DFT results

* BaLa2ZnTe5 (space group I4/mcm): HSE06 calculated band gap 0.76 eV
* Hg$_{2}$IrTe$_{36}$Zn$_{33}$ (space group Pmm2): r2SCAN ΔH$_{f}$ -0.51 eV atom⁻¹